Computed values

At the r2SCAN meta-GGA level, an In atom (bonded to 5 O; 3.94 Å from the defect) at an O vacancy holding two H (charge +2; as one H on metal and a hydroxyl; the missing O was bonded to 1 In and 2 Ga; nearest metals Ga at 1.9 Å, In at 2.1 Å, Ga at 2.5 Å, In at 3.1 Å and Ga at 3.5 Å) in amorphous In-Ga-Zn oxide (In:Ga:Zn = 2:3:1) (remark: not checked against measurements; a learned potential made the glass; without the cell's charged background, about 0.2 eV higher per unit of positive charge; with the core hole its sign may differ) shows an initial-state In 1s binding-energy shift (relative to its element's mean in the defect-free film) of -0.24 eV and an initial-state In 1s binding-energy shift (relative to the same atom without the defect) of 0.04 eV. At the r2SCAN meta-GGA level, an In atom (bonded to 6 O; 3.68 Å from the defect) at an O vacancy (charge +2; the missing O was bonded to 1 In, 1 Ga and 2 Zn; nearest metals Zn at 1.9 Å, Zn at 2.2 Å, Ga at 2.4 Å, In at 2.6 Å and Zn at 3.1 Å) in amorphous In-Ga-Zn oxide (In:Ga:Zn = 5:1:6) (remark: not checked against measurements; a learned potential made the glass; without the cell's charged background, about 0.2 eV higher per unit of positive charge; with the core hole its sign may differ) shows an initial-state In 1s binding-energy shift (relative to its element's mean in the defect-free film) of 0.05 eV and an initial-state In 1s binding-energy shift (relative to the same atom without the defect) of 0.14 eV. According to r2SCAN meta-GGA, an In atom (bonded to 6 O; 3.84 Å from the defect) at an O vacancy (charge 0; the missing O was bonded to 1 In and 2 Zn; nearest metals Zn at 1.7 Å, Zn at 1.8 Å, In at 1.8 Å, In at 3.2 Å and Ga at 3.5 Å) in amorphous In-Ga-Zn-O (In:Ga:Zn = 3:1:2) (remark: not checked against measurements; a learned potential made the glass; with the core hole its sign may differ) has an initial-state In 1s binding-energy shift (relative to its element's mean in the defect-free film) of -0.21 eV and an initial-state In 1s binding-energy shift (relative to the same atom without the defect) of 0.02 eV. According to r2SCAN meta-GGA, an In atom (bonded to 6 O; 3.75 Å from the defect) at an O vacancy holding one H (charge +1; as H on metal; the missing O was bonded to 1 In and 3 Zn; nearest metals Zn at 1.7 Å, Zn at 2.0 Å, Zn at 2.3 Å, In at 2.8 Å and In at 3.1 Å) in amorphous In-Zn mixed oxide with a molar In-to-Zn ratio of 1:2 (remark: not checked against measurements; a learned potential made the glass; includes a lasting rearrangement of the glass; without the cell's charged background, about 0.2 eV higher per unit of positive charge; with the core hole its sign may differ) has an initial-state In 1s binding-energy shift (relative to its element's mean in the defect-free film) of -0.32 eV and an initial-state In 1s binding-energy shift (relative to the same atom without the defect) of -0.01 eV. At the r2SCAN meta-GGA level, an In atom (bonded to 5 O; 3.46 Å from the defect) at interstitial H (charge +1; as a hydroxyl; nearest metals Ga at 2.4 Å, In at 2.6 Å, Ga at 2.9 Å, In at 2.9 Å and In at 3.1 Å) in amorphous In-Ga mixed oxide with a molar In-to-Ga ratio of 2:1 (remark: not checked against measurements; a learned potential made the glass; without the cell's charged background, about 0.2 eV higher per unit of positive charge; with the core hole its sign may differ) shows an initial-state In 1s binding-energy shift (relative to its element's mean in the defect-free film) of 0.28 eV and an initial-state In 1s binding-energy shift (relative to the same atom without the defect) of 0.12 eV. According to r2SCAN meta-GGA, an In atom (neighbours O at 2.02, 2.06, 2.10, 2.16 and 2.28 Å; nearest metal Ga at 3.11 Å; 2.38 Å from the defect) at an O vacancy (charge +2; the missing O was bonded to 1 In and 2 Ga; nearest metals In at 2.4 Å, Ga at 2.5 Å, Ga at 2.6 Å, Ga at 2.8 Å and Ga at 3.2 Å) in amorphous In-Ga mixed oxide with a molar In-to-Ga ratio of 1:2 (remark: not checked against measurements; a learned potential made the glass; includes a lasting rearrangement of the glass; without the cell's charged background, about 0.2 eV higher per unit of positive charge; with the core hole its sign may differ) has an initial-state In 1s binding-energy shift (relative to its element's mean in the defect-free film) of -0.20 eV and an initial-state In 1s binding-energy shift (relative to the same atom without the defect) of 0.45 eV. At the r2SCAN meta-GGA level, an In atom (bonded to 6 O; 2.00 Å from the defect) at an O vacancy (charge +2; the missing O was bonded to 3 In and 1 Zn; nearest metals In at 2.0 Å, Zn at 2.2 Å, In at 2.4 Å, In at 2.5 Å and In at 3.5 Å) in amorphous In-Zn mixed oxide with a molar In-to-Zn ratio of 1:1 (remark: not checked against measurements; a learned potential made the glass; without the cell's charged background, about 0.2 eV higher per unit of positive charge; with the core hole its sign may differ) shows an initial-state In 1s binding-energy shift (relative to its element's mean in the defect-free film) of 0.47 eV and an initial-state In 1s binding-energy shift (relative to the same atom without the defect) of 0.13 eV. At the r2SCAN meta-GGA level, an In atom (bonded to 4 O and 1 H; to 5 O without the defect; 2.03 Å from the defect) at an O vacancy holding one H (charge +1; as H on metal; the missing O was bonded to 2 In and 2 Zn; nearest metals Zn at 2.0 Å, Zn at 2.0 Å, In at 2.2 Å, In at 2.9 Å and Zn at 3.2 Å) in amorphous In-Zn mixed oxide with a molar In-to-Zn ratio of 1:5 (remark: not checked against measurements; a learned potential made the glass; without the cell's charged background, about 0.2 eV higher per unit of positive charge; with the core hole its sign may differ) shows an initial-state In 1s binding-energy shift (relative to its element's mean in the defect-free film) of 0.63 eV and an initial-state In 1s binding-energy shift (relative to the same atom without the defect) of 0.24 eV. According to r2SCAN meta-GGA, an In atom (bonded to 6 O; 3.59 Å from the defect) at interstitial H (charge -1; as a hydroxyl; nearest metals Ga at 2.5 Å, Zn at 2.7 Å, In at 2.7 Å, Ga at 3.0 Å and In at 3.0 Å) in amorphous In-Ga-Zn-O (In:Ga:Zn = 1:4:1) (remark: not checked against measurements; a learned potential made the glass; it may ionize in a larger cell; metals trap two of the electrons, and in HSE06 such forms are almost never as stable as charge +1; includes a lasting rearrangement of the glass; without the cell's charged background, about 0.2 eV higher per unit of positive charge; with the core hole its sign may differ) has an initial-state In 1s binding-energy shift (relative to its element's mean in the defect-free film) of -0.12 eV and an initial-state In 1s binding-energy shift (relative to the same atom without the defect) of -0.55 eV. According to r2SCAN meta-GGA, an In atom (bonded to 6 O; 2.69 Å from the defect) at interstitial H (charge +1; as a hydroxyl; nearest metals In at 2.4 Å, In at 2.7 Å, In at 2.7 Å, In at 2.8 Å and In at 2.8 Å) in amorphous In₂O₃ (a-In₂O₃) (remark: not checked against measurements; a learned potential made the glass; without the cell's charged background, about 0.2 eV higher per unit of positive charge; with the core hole its sign may differ) has an initial-state In 1s binding-energy shift (relative to its element's mean in the defect-free film) of 0.26 eV and an initial-state In 1s binding-energy shift (relative to the same atom without the defect) of -0.11 eV. At the r2SCAN meta-GGA level, an In atom (bonded to 6 O; 3.93 Å from the defect) at an O vacancy holding one H (charge +1; as H on metal; the missing O was bonded to 1 Ga and 3 Zn; nearest metals Zn at 1.8 Å, Zn at 2.0 Å, Zn at 2.3 Å, Ga at 2.9 Å and Zn at 3.4 Å) in amorphous In-Ga-Zn-O (In:Ga:Zn = 2:1:3) (remark: not checked against measurements; a learned potential made the glass; without the cell's charged background, about 0.2 eV higher per unit of positive charge; with the core hole its sign may differ) shows an initial-state In 1s binding-energy shift (relative to its element's mean in the defect-free film) of -0.16 eV and an initial-state In 1s binding-energy shift (relative to the same atom without the defect) of 0.09 eV. At the r2SCAN meta-GGA level, an In atom (bonded to 5 O; 3.76 Å from the defect) at an O vacancy (charge 0; the missing O was bonded to 1 In, 1 Ga and 1 Zn; nearest metals Ga at 1.6 Å, In at 1.6 Å, Zn at 2.0 Å, In at 3.3 Å and Zn at 3.4 Å) in amorphous In-Ga-Zn oxide (In:Ga:Zn = 2:1:2) (remark: not checked against measurements; a learned potential made the glass; with the core hole its sign may differ) shows an initial-state In 1s binding-energy shift (relative to its element's mean in the defect-free film) of 0.33 eV and an initial-state In 1s binding-energy shift (relative to the same atom without the defect) of -0.10 eV. According to r2SCAN meta-GGA, an In atom (bonded to 5 O; 2.60 Å from the defect) at two interstitial H from a split H2 (charge 0; as one H on metal and a hydroxyl; the metals nearest to either H are Zn at 1.6 Å, Zn at 1.7 Å, In at 2.6 Å, Zn at 2.6 Å and In at 2.6 Å) in amorphous In-Zn mixed oxide with a molar In-to-Zn ratio of 2:1 (remark: not checked against measurements; a learned potential made the glass; with the core hole its sign may differ) has an initial-state In 1s binding-energy shift (relative to its element's mean in the defect-free film) of 0.15 eV and an initial-state In 1s binding-energy shift (relative to the same atom without the defect) of 0.18 eV. At the r2SCAN meta-GGA level, an In atom (with a share of the trapped electrons; neighbours O at 2.11, 2.19 and 2.19 Å; nearest metal Zn at 2.60 Å; 2.87 Å from the defect) at interstitial H (charge -1; as a hydroxyl; nearest metals Ga at 2.5 Å, Zn at 2.7 Å, Ga at 2.8 Å, Zn at 2.9 Å and In at 2.9 Å) in amorphous In-Ga-Zn-O (In:Ga:Zn = 1:3:6) (remark: not checked against measurements; a learned potential made the glass; metals trap two of the electrons, and in HSE06 such forms are almost never as stable as charge +1; includes a lasting rearrangement of the glass; without the cell's charged background, about 0.2 eV higher per unit of positive charge; with the core hole its sign may differ) shows an initial-state In 1s binding-energy shift (relative to its element's mean in the defect-free film) of -0.01 eV and an initial-state In 1s binding-energy shift (relative to the same atom without the defect) of 0.43 eV. At the r2SCAN meta-GGA level, an In atom (bonded to 4 O; to 5 O without the defect; 2.45 Å from the defect) at an O vacancy (charge 0; the missing O was bonded to 1 In, 1 Ga and 1 Zn; nearest metals Ga at 1.6 Å, Zn at 1.8 Å, In at 2.5 Å, Zn at 3.2 Å and Ga at 3.3 Å) in amorphous In-Ga-Zn-O (In:Ga:Zn = 1:2:1) (remark: not checked against measurements; a learned potential made the glass; with the core hole its sign may differ) shows an initial-state In 1s binding-energy shift (relative to its element's mean in the defect-free film) of 0.72 eV and an initial-state In 1s binding-energy shift (relative to the same atom without the defect) of 0.50 eV. At the r2SCAN meta-GGA level, an In atom (with a share of the trapped electrons; neighbours O at 2.03, 2.10, 2.26 and 2.52 Å; nearest metal In at 2.85 Å; 1.89 Å from the defect) at an O vacancy (charge 0; the missing O was bonded to 4 In; nearest metals In at 1.8 Å, In at 1.9 Å, In at 2.3 Å, In at 2.8 Å and Zn at 3.8 Å) in amorphous In-Ga-Zn-O (In:Ga:Zn = 3:1:1) (remark: not checked against measurements; a learned potential made the glass; the structure isn't a minimum in HSE06; includes a lasting rearrangement of the glass; with the core hole its sign may differ) shows an initial-state In 1s binding-energy shift (relative to its element's mean in the defect-free film) of 0.32 eV and an initial-state In 1s binding-energy shift (relative to the same atom without the defect) of 0.07 eV. According to r2SCAN meta-GGA, an In atom (bonded to 5 O; 2.89 Å from the defect) at interstitial H (charge -1; as H on metal; nearest metals In at 1.9 Å, In at 2.0 Å, Zn at 2.7 Å, In at 2.9 Å and In at 3.5 Å) in amorphous In-Zn mixed oxide with a molar In-to-Zn ratio of 5:1 (remark: not checked against measurements; a learned potential made the glass; usually not the lowest form at this charge; includes a lasting rearrangement of the glass; without the cell's charged background, about 0.2 eV higher per unit of positive charge; with the core hole its sign may differ) has an initial-state In 1s binding-energy shift (relative to its element's mean in the defect-free film) of -0.12 eV and an initial-state In 1s binding-energy shift (relative to the same atom without the defect) of 0.07 eV. According to r2SCAN meta-GGA, an In atom (bonded to 6 O; 3.73 Å from the defect) at an O vacancy (charge 0; the missing O was bonded to 3 Ga; nearest metals Ga at 1.4 Å, Ga at 1.7 Å, Ga at 2.8 Å, Ga at 3.1 Å and Ga at 3.3 Å) in amorphous In-Ga oxide (In:Ga = 1:5) (remark: not checked against measurements; a learned potential made the glass; includes a lasting rearrangement of the glass; with the core hole its sign may differ) has an initial-state In 1s binding-energy shift (relative to its element's mean in the defect-free film) of 0.08 eV and an initial-state In 1s binding-energy shift (relative to the same atom without the defect) of 0.09 eV. According to r2SCAN meta-GGA, an In atom (with a share of the trapped electrons; neighbours O at 2.15, 2.20, 2.28 and 2.33 Å; nearest metal Ga at 2.78 Å; 1.67 Å from the defect) at an O vacancy (charge 0; the missing O was bonded to 2 In and 1 Ga; nearest metals In at 1.7 Å, Ga at 1.8 Å, In at 2.6 Å, Zn at 3.7 Å and Ga at 3.8 Å) in amorphous In-Ga-Zn-O (In:Ga:Zn = 10:1:1) (remark: not checked against measurements; a learned potential made the glass; with the core hole its sign may differ) has an initial-state In 1s binding-energy shift (relative to its element's mean in the defect-free film) of 0.80 eV and an initial-state In 1s binding-energy shift (relative to the same atom without the defect) of 0.62 eV. At the r2SCAN meta-GGA level, an In atom (bonded to 5 O; 3.45 Å from the defect) (the lower in shift of 2 such) at an O vacancy with one H 3.7 Å away (charge -1; as H on metal; the missing O was bonded to 2 In and 1 Ga; the metals nearest to the vacant site are In at 2.0 Å, In at 2.0 Å, In at 3.4 Å, In at 3.4 Å and In at 3.5 Å) in amorphous In-Ga mixed oxide with a molar In-to-Ga ratio of 3:1 (remark: not checked against measurements; a learned potential made the glass; metals trap two of the electrons, and in HSE06 such forms are almost never as stable as charge +1; without the cell's charged background, about 0.2 eV higher per unit of positive charge; with the core hole its sign may differ) shows an initial-state In 1s binding-energy shift (relative to its element's mean in the defect-free film) of -0.18 eV and an initial-state In 1s binding-energy shift (relative to the same atom without the defect) of -0.57 eV. According to r2SCAN meta-GGA, an In atom (bonded to 5 O; to 6 O without the defect; 2.64 Å from the defect) at interstitial H (charge -1; as H on metal; nearest metals In at 1.8 Å, Zn at 2.0 Å, In at 2.6 Å, Ga at 3.0 Å and Ga at 3.2 Å) in amorphous In-Ga-Zn-O (In:Ga:Zn = 4:1:1) (remark: not checked against measurements; a learned potential made the glass; usually not the lowest form at this charge; without the cell's charged background, about 0.2 eV higher per unit of positive charge; with the core hole its sign may differ) has an initial-state In 1s binding-energy shift (relative to its element's mean in the defect-free film) of 0.02 eV and an initial-state In 1s binding-energy shift (relative to the same atom without the defect) of 0.24 eV. At the r2SCAN meta-GGA level, an In atom (with a share of the trapped electrons; neighbours O at 2.14, 2.18, 2.20 and 2.51 Å; nearest metal Ga at 2.67 Å; 1.65 Å from the defect) at an O vacancy (charge 0; the missing O was bonded to 1 In and 2 Ga; nearest metals Ga at 1.5 Å, In at 1.6 Å, Ga at 2.6 Å, Ga at 3.3 Å and In at 3.4 Å) in amorphous In-Ga mixed oxide with a molar In-to-Ga ratio of 1:1 (remark: not checked against measurements; a learned potential made the glass; with the core hole its sign may differ) shows an initial-state In 1s binding-energy shift (relative to its element's mean in the defect-free film) of 0.47 eV and an initial-state In 1s binding-energy shift (relative to the same atom without the defect) of 0.28 eV. According to r2SCAN meta-GGA, an In atom (with a share of the trapped electrons; neighbours O at 2.21, 2.23, 2.27 and 2.42 Å; nearest metal Zn at 2.75 Å; 1.99 Å from the defect) at an O vacancy holding one H (charge -1; as H on metal; the missing O was bonded to 1 In and 3 Zn; nearest metals Zn at 1.3 Å, In at 2.0 Å, Zn at 2.1 Å, Zn at 2.3 Å and Zn at 3.1 Å) in amorphous In-Zn mixed oxide with a molar In-to-Zn ratio of 1:3 (remark: not checked against measurements; a learned potential made the glass; it may ionize in a larger cell; metals trap two of the electrons, and in HSE06 such forms are almost never as stable as charge +1; without the cell's charged background, about 0.2 eV higher per unit of positive charge; with the core hole its sign may differ) has an initial-state In 1s binding-energy shift (relative to its element's mean in the defect-free film) of 0.35 eV and an initial-state In 1s binding-energy shift (relative to the same atom without the defect) of 0.16 eV. According to r2SCAN meta-GGA, an In atom (bonded to 5 O; 3.57 Å from the defect) at an O vacancy with one H 2.6 Å away (charge -1; as H on metal; the missing O was bonded to 1 In, 1 Ga and 2 Zn; the metals nearest to the vacant site are Ga at 1.6 Å, In at 1.7 Å, Zn at 2.2 Å, Zn at 2.3 Å and Zn at 3.6 Å) in amorphous In-Ga-Zn-O (In:Ga:Zn = 2:1:1) (remark: not checked against measurements; a learned potential made the glass; metals trap two of the electrons, and in HSE06 such forms are almost never as stable as charge +1; without the cell's charged background, about 0.2 eV higher per unit of positive charge; with the core hole its sign may differ) has an initial-state In 1s binding-energy shift (relative to its element's mean in the defect-free film) of 0.27 eV and an initial-state In 1s binding-energy shift (relative to the same atom without the defect) of 0.40 eV. According to r2SCAN meta-GGA, an In atom (with a share of the trapped electrons; neighbours O at 2.14, 2.18, 2.30 and 2.32 Å; nearest metal Ga at 2.61 Å; 1.52 Å from the defect) at an O vacancy with one H 2.6 Å away (charge -1; as H on metal; the missing O was bonded to 1 In, 1 Ga and 1 Zn; the metals nearest to the vacant site are In at 1.5 Å, Ga at 1.6 Å, Ga at 2.6 Å, Ga at 3.5 Å and Ga at 3.6 Å) in amorphous InGaZnO₄ (a-InGaZnO₄) (remark: not checked against measurements; a learned potential made the glass; the structure isn't a minimum in HSE06; metals trap two of the electrons, and in HSE06 such forms are almost never as stable as charge +1; without the cell's charged background, about 0.2 eV higher per unit of positive charge; with the core hole its sign may differ) has an initial-state In 1s binding-energy shift (relative to its element's mean in the defect-free film) of -0.04 eV and an initial-state In 1s binding-energy shift (relative to the same atom without the defect) of 0.19 eV.